When the gas-phase reaction Zn(NEtMe)2 + HF → ZnF(NEtMe) + HNEtMe is calculated with ωB97M-V//PBE0-D3(BJ) (remark: not checked against measurements), the reaction enthalpy at 298 K is -55.7 kJ/mol, the Gibbs energy of reaction at 298 K and 1 bar is -67 kJ/mol, the Gibbs energy of reaction at 500 K and 1 bar is -77 kJ/mol and the Gibbs energy of reaction at 700 K and 1 bar is -86 kJ/mol.
We ran transition-state theory on optB88-vdW//r2SCAN+rVV10 on the reaction Ru(EtCp)2 → C14H17Ru* + H* (by C-H scission; Ru(EtCp)2 = bis(ethylcyclopentadienyl)ruthenium) at a full inhibitor layer of trimethoxy(propyl)silane (bound by Si(nPr)(OMe)3 → SiC5H13O2* + CH2O* + ½ H2; 2.0 per nm²), less one molecule per cell, on W(110) (clean surface) (1.48 nm² supercell, gas pressure 10 Pa) (remark: not checked against measurements; the reference layer relaxed to a lower form; with estimated vibrations) and found that its Arrhenius activation energy of the reaction from the adsorbed state (250 °C) is 0.41 eV, its log10 of the rate constant of the reaction from the adsorbed state in s⁻¹ (250 °C) is 9.1, its log10 of the reverse rate constant in s⁻¹ (250 °C) is 4.8 and its log10 of the reaction probability per collision (250 °C) is 0.0.